Calculated properties

orthorhombic Y4AsBiSb2 (Cmmm, orthorhombic); DFT-r2SCAN; longest distance from Bi to its first shell of neighbours 3.165 Å